[HSE06] CoCrO4 in Cmcm: total magnetic moment per atom = 0.50 μ_B/atom
[HSE06] InP (indium monophosphide), (110) surface slab, around 10 Å in thickness: VBM depth below vacuum = 5.61 eV